Calculated properties

[r2SCAN+rVV10] brookite TiO2 with 4 Al for Ti and 4 Ta for Ti in 8 formula units, lowest arrangement found, stress-free, space group Pca21 (remark: not checked against measurements; the brookite cell's phonons weren't tested): average Ta bond length = 1.970 Å, Ta effective coordination number = 5.7, average Al bond length = 1.909 Å, Al effective coordination number = 6